Simulation summary

DFT-HSE06 gives a molybdenum dopant on a gallium site (MoGa) in wurtzite GaN [No. 186] (charge +2, spin 1/2, about Cs symmetry, nucleus: Ga with 4 N at 1.92 to 2.03 Å, 3.27 Å from the atom with the most spin) (remark: the isotropic part lacks core polarization) a gallium-69 hyperfine parameter along the principal axis of weakest coupling of 2.64 MHz, a middle principal value of A(⁶⁹Ga) by magnitude of 3.95 MHz and a ⁶⁹Ga A-tensor eigenvalue of largest magnitude of 5.12 MHz.
one-shot HSE06 on r²SCAN+rVV10 orbitals and geometries predicts that a free-standing (111) film of 6 cation layers cut from monoclinic (P21/c) Hf0.5Zr0.5O2 (Hf and Zr in alternate planes, bare, doped with 2 La for Hf and 1 O vacancy per 49 Å² cell, dopants in the second cation layer) (remark: not checked against measurements; the k-mesh can miss a band edge) has an ionisation potential of the dopant-side surface of 7.18 eV, a VBM depth below the far-side vacuum level of 7.92 eV, an electron affinity (EA) at the face closest to the dopants of 2.03 eV, an electron affinity (EA) at the face farther from the dopants of 2.78 eV and a theoretical band gap (counting any surface states) of 5.14 eV.
DFT-r2SCAN predicts that Cd migration by the interstitial mechanism in NiSi2 [Fm-3m] has a QB(Cd, TS) from Bader charge analysis of 0.33 e, a m_Cd at the TS of 0 μB, a relaxation volume at the saddle point of 28.1 Å3, a minimum Cd-Si distance at the transition state of 2.46 Å and a minimum Cd-Ni distance at the transition state of 2.55 Å.
HSE06 on r²SCAN geometries predicts that an O atom (bonded to 2 In and 1 Ga; 3.16 Å from the defect) at an O vacancy holding two H (charge +2; as one H on metal and a hydroxyl; the missing O was bonded to 2 In and 1 Ga; nearest metals Ga at 1.8 Å, In at 2.1 Å, In at 2.5 Å, Ga at 2.9 Å and Zn at 3.1 Å) in amorphous phase of In-Ga-Zn-O with 2:3:1 cation stoichiometry (remark: such values missed their lab check; a learned potential made the glass) has a ¹⁷O quadrupolar coupling constant C_Q of 4.48 MHz.
rev-vdW-DF2 gives the reaction ScCp2Cl* → Sc(cyclo[CCHCHCHCH])CpCl* + H* on Al/Sc-terminated Al3Sc(111) precovered with 15.3 Al per nm² (2.03 nm² surface supercell) (remark: this method missed its lab check on clean surfaces' barriers; the surface itself rearranges) a transition-state energy relative to the gas-phase reactant of -0.28 eV.
transition-state theory on HSE06-D3(BJ)//r²SCAN+rVV10 predicts that the reaction Si3H8(g) → Si3H7* + H* (dissociative adsorption; Si3H7 goes to the Si rest atom and H to the Si adatom) at an adatom and the nearest rest atom (bare Si and bare Si) on clean Si(111)-2x2, adatom model (surface cell area 1.54 nm²) (remark: r2SCAN+rVV10 missed its lab check on barriers; a lower path may exist) has a log10[k(800 °C)/s⁻¹], starting from the adsorbed state of 9.1 and a log10[k(1000 °C)/s⁻¹], starting from the adsorbed state of 9.5.
DFT-r2SCAN gives a single added Ni atom in borophosphosilicate glass of composition B:P:Si = 3:2:14 (in the +2 charge state, mean over the most stable site of each cell) (remark: this method missed its lab check; the glass is a bond-switching model) a NN distance around Ni of 1.88 Å.
RPBE on rescaled rev-vdW-DF2 geometries gives H_Si defect 2.3 Å beneath the Mo/Si-terminated tetragonal MoSi₂(110) surface (H displaced to one side of the vacant site, energy includes forming the vacancy) (remark: the same calculation in rev-vdW-DF2 missed its lab check on pure metals) a defect formation energy of substitutional H at Si site, referenced to gaseous ½ H₂ and elemental solid Si of 2.64 eV and a seg. energy (ref. like site at depth 4.5 Å, negative favors this site) of 0.35 eV.
DFT-r2SCAN predicts that interstitial H (charge +1) in a-InZnO (In:Zn = 1:2) (remark: not checked against measurements; a learned potential made the glass; with the core hole its sign may differ; some sites aren't minima in HSE06; some sites include a lasting rearrangement of the glass) has a site-to-site 1σ variation in the initial-state O 1s CLS for 27 sites, each an average over O within 4 Å of the defect other than hydroxyl O, relative to the same atoms without the defect of 0.08 eV.
RPBE predicts that O2 adsorbed on bare Re(0001) (coverage 0.95 per nm², intact) (remark: at best metastable, as a reacted form is lower in r2SCAN+rVV10) has a shortest bond length between an O atom of the adsorbate and an Re atom of the surface of 1.81 Å.
RPBE//r²SCAN+rVV10 predicts that the reaction SiHCl3(g) → SiCl3* + H* (dissociative adsorption; SiCl3 goes to the Sn atom and H to the Ge atom) at the two atoms of one dimer (bare Ge and bare Sn) on otherwise H-covered Ge(001)-2×1 (2.56 nm² cell) (remark: not checked against measurements) has an adsorption energy before reaction, E(adsorbed) − E(separated) of 0.26 eV and a reaction energy ΔE, separated reactants → product of -0.53 eV.
HSE06-D3(BJ)//r²SCAN+rVV10 gives the etch step (*O)SiF3 + CH2F2(g) → *OCH2F + SiF4(g) (CH2F2 breaking the last Si-O back bond; once the site has reacted with 1 HF) on α-quartz SiO2(0001) with 9.7 geminal silanols per nm² (1.44 nm² cell) (remark: not checked against measurements) a ΔE_rxn with reactants and products at infinite separation of 0.16 eV.
r²SCAN on PBEsol geometries predicts that disorder due to antisite defects in Zr₂Si [No. 140] (degree of long-range order η = 0.74, 1 for perfect order, 0 for a random alloy) has an approximate Zr share of the projected DOS at the Fermi level of 96 % and an approximate Si share of the projected DOS at the Fermi level of 4 %.
DFT-r2SCAN predicts that a silicon–nitrogen defect pair (SiAl–NO) in corundum (Al₂O₃) (charge -2, C1 symmetry, atom: the defect's Si, with 1 N and 2 O as neighbours) has a maximum eigenvalue of the atom's 3×3 on-site Hessian block (all other atoms frozen) of 41.1 eV/Å², an on-site force constant along the intermediate principal axis (all other atoms fixed) of 28.1 eV/Å² and a smallest eigenvalue of the on-site force-constant matrix with all other atoms held fixed of 25.0 eV/Å².
DFT-HSE06 gives H_i in a-In-Sn-Zn-O (In:Sn:Zn = 4:1:1) (150-atom cell, configuration 5) (remark: a learned potential made the glass; the activation energy is too high, to judge by measurements on In-Ga-Zn oxides) an effective long-range hopping barrier with the deepest site as energy zero, charge +1 of 1.42 eV.
DFT-r2SCAN predicts that a Zn atom (bonded to 4 O; to 5 O without the defect; 3.71 Å from the defect) at an O vacancy holding one H (charge +1; as H on metal; the missing O was bonded to 3 Ga; nearest metals Ga at 1.6 Å, Ga at 2.0 Å, Ga at 3.0 Å, Ga at 3.1 Å and Zn at 3.3 Å) in a-GaZnO (Ga:Zn = 5:1) (remark: such values missed their lab check; a learned potential made the glass; includes a lasting rearrangement of the glass) has a ⁶⁷Zn quadrupolar coupling constant C_Q of -14.3 MHz and a ηQ of 0.34.
DFT-r2SCAN predicts that an In atom (bonded to 6 O; to 5 O without the defect; 3.65 Å from the defect) at an O vacancy holding one H (charge +1; as H on metal; the missing O was bonded to 1 In and 2 Ga; nearest metals Ga at 1.7 Å, In at 2.2 Å, Ga at 2.4 Å, In at 3.2 Å and Ga at 3.6 Å) in a-InGaO (In:Ga = 1:2) (remark: such values missed their lab check, which had only other elements; a learned potential made the glass) has a C_Q(¹¹⁵In) of 240 MHz and a ηQ of 0.62.
r²SCAN ΔSCF on r²SCAN+rVV10 geometries gives an F atom (in BF2; bonded to B) of reacted BF3 (split into BF2 (on Hf and O) and F (on Hf)) on clean m-HfO₂(001) (adsorption density 0.95 nm⁻²) (remark: its lab check passed, but had no case like this; the surface is metastable, as it has a lower form; other products may be lower) a F 1s binding energy (referenced to the vacuum level of the adsorbate-free surface, calibrated to one measured line) of 691.26 eV.
RPBE//r²SCAN+rVV10 gives the reaction NH3(g) → N(surface) + 3/2 H2(g) on initially bare Ru(10-10), after adsorbing 6.5 N per nm² (0.92 nm² cell) (remark: r2SCAN+rVV10 missed its lab check; r2SCAN+rVV10's magnetism here may be an artefact) a ΔEr averaged over coverage from 0 to this value of 0.58 eV.
transition-state theory on r²SCAN+rVV10 with PBEsol's prefactor predicts that a single Ti adatom at an A step (with a square microfacet) of Pd(111) (remark: this method missed its lab check on barriers; the adatom is metastable, as it's lower once it enters or rearranges the surface; the slab's magnetism may be an artefact) has an interlayer mass-transport rate per path, hopping mechanism, downward, at 25 °C of 1.1e-09 s⁻¹, an interlayer mass-transport rate per path, hopping mechanism, downward, at 100 °C of 2.4e-05 s⁻¹, an interlayer mass-transport rate per path, hopping mechanism, downward, at 250 °C of 2.0 s⁻¹ and an interlayer mass-transport rate per path, hopping mechanism, downward, at 400 °C of 1100 s⁻¹.
DD-r²SCAN gives a carbon–bismuth defect pair (CGe–BiGe) in Ge-I (spin state with total moment 0 μB for defect charge +1 and 1 μB for defect charge 0) (remark: such values missed their lab check) a Franck–Condon energy EFC in final charge state +1, from the ground-state geometry of initial charge state 0 of 0.32 eV, a Huang–Rhys factor S for relaxation in charge state +1 from the geometry of charge state 0 of 17, a 1D effective phonon energy ħΩ, charge +1, +1/0 CCD of 19 meV and a 1D effective phonon energy ħΩ, charge 0, +1/0 CCD of 12 meV.
PW6B95-D3(BJ)//ωB97X-D3(BJ) predicts that the homogeneous gas reaction Ga(C₂H₅)₃ + NH₂ → Ga(CH₃CH)(C₂H₅)₂ + NH₃ (abstraction route) (remark: the same calculation in ωB97M-V missed its lab check on activation energies) has an enthalpy of the doublet transition state relative to the separated reactants at 298 K of -18.3 kJ mol⁻¹.
r²SCAN ΔSCF on r²SCAN+rVV10 geometries predicts that a Ga atom (in C2H6Ga; bonded to 2 C, and to N and Ti of the surface) of the adsorbed product of the step GaMe3 → GaMe2* + Me* on clean (100)-oriented TiN surface (adsorption density 0.86 nm⁻²) (remark: its lab check passed, but had no case like this; the program warned about the relaxation's electronic state; its calibration, in a metal, may not carry over; the product may have lower forms) has a Ga 2p3/2 binding energy (referenced to the Fermi level, calibrated to one measured line) of 1116.27 eV.
optB88-vdW on rev-vdW-DF2 geometries predicts that an ordered monolayer of the sulfonic acid C18H38O3S (R-SO3H → RSO3* + ½ H2, R = octadecyl) on pristine Ta(110) (5.21 × 10¹⁴ molecules/cm², 2 per cell) (remark: this kind of calculation missed its lab check; such changes were mostly too negative; noisy by about 0.05 eV) has a work function change upon coating of -3.05 eV.
PBEsol on r²SCAN geometries gives an Ir atom inserted into amorphous CaMgSi₂O₆ (charge state +2, EF at midgap, averaged over the lowest-energy site of each cell) (remark: not checked against measurements; a learned potential made the glass) an incorporation energy with respect to bulk Ir of 4.49 eV and an E_sol (ref. free Ir atom) of -3.88 eV.
DFT-HSE06 predicts that interstitial H near the interface of SiO2 on Si0.75Ge0.25(001) strained to Si (0.9 Å into the amorphous SiO2 from interface 2, bonded to 1 O at charge +1, bonded to 1 Si at charge -1, Fermi level at the VBM of Si0.75Ge0.25, against H2 molecules) (remark: one site in one model; a lower state of another sort isn't counted; not checked against measurements) has a formation energy for a defect charge of -1 of 2.00 eV.
r²SCAN+rVV10 predicts that Si-doped polar orthorhombic Hf₀.₇₅Zr₀.₂₅O₂ (Pca2₁) with Si on 6.25% of cation sites (0 GPa, Hf₂₃Zr₇Si₂O₆₄ quasirandom supercell, single configuration) has an average clamped static dielectric constant of 24.6, a static dielectric tensor component ε11 at fixed strain, with 1 along the long axis a of 18.9, an ε22(0), electronic plus ionic, at fixed strain of 26.9 and an ε33^S (static, polar axis c) of 28.0.
ωB97M-V/SMD//B3LYP-D4 with no outer waters gives aqueous [Cu(C5H10NO2S)(H2O)3]⁺ (octahedral, doublet, ligand bound by 1 amine N, 1 carboxyl O and 1 thioether S; ligand, in any protonation state: L-methioninate) an IAO partial charge of Cu of 1.37 e, an intrinsic atomic orbital charge on the L-methioninate ligand of -0.59 e, an average IAO charge per water ligand of 0.07 e, an IAO charge on the most positive H of 0.440 e and an integrated spin density on Cu of 0.74.
r²SCAN on r²SCAN+rVV10 geometries gives a Cl atom (bonded to W) of intact adsorbed WOCl4 on clean Si-Co-Si trilayer-terminated CoSi₂(111) (adsorption density 0.91 nm⁻²) (remark: partly dissociated, with a bond stretched by over 18%; at best metastable, as a reacted form is lower) a Cl Bader charge (ground state) of -0.50 e.
harmonic transition-state theory on r²SCAN+rVV10//rev-vdW-DF2 predicts that breakdown of Al(C₂H₅)Cl already adsorbed on Al/Ru-terminated RuAl(110) into AlCl* and C₂H₅* (remark: the same calculation in rev-vdW-DF2 missed its lab check on barriers; an earlier saddle may be higher; the slab's lower magnetic state isn't used) has a log10 of the forward rate constant in s⁻¹ at 200 °C of 10.6, a log10 of the forward rate constant in s⁻¹ at 300 °C of 10.9, a log10 of the forward rate constant in s⁻¹ at 400 °C of 11.2 and a 300 °C reverse rate constant per site at unit coverages, log10(k/s⁻¹) of 7.9.
r²SCAN-D4//ωB97X-D3(BJ) predicts that the gas-phase dissociative electron attachment e⁻ + Pt(C2Me2)(CO)2 → Pt(CO)2⁻ + MeC≡CMe (C2Me2: 2-butyne) (remark: not checked against measurements) has a thermodynamic threshold energy at 0 K of 0.27 eV.
DFT-r2SCAN gives an O atom (bonded to 2 In and 2 Ga; to 1 In and 2 Ga without the defect; 3.78 Å from the defect) at an O vacancy with one H 3.5 Å away (charge -1; as H on metal; the missing O was bonded to 1 Ga and 3 Zn; the metals nearest to the vacant site are Zn at 1.5 Å, Ga at 1.7 Å, Zn at 2.0 Å, In at 3.3 Å and Ga at 3.5 Å) in amorphous In-Ga-Zn oxide (In:Ga:Zn = 3:2:1) (remark: not checked against measurements; a learned potential made the glass; metals trap two of the electrons, and in HSE06 such forms are almost never as stable as charge +1; without the cell's charged background, about 0.2 eV higher per unit of positive charge; with the core hole its sign may differ) an O 1s XPS binding energy shift (initial-state approximation) referenced to the mean of all O sites in the defect-free film of -0.23 eV and an O 1s binding energy shift without final-state effects, relative to the same atom in the absence of the defect of 0.10 eV.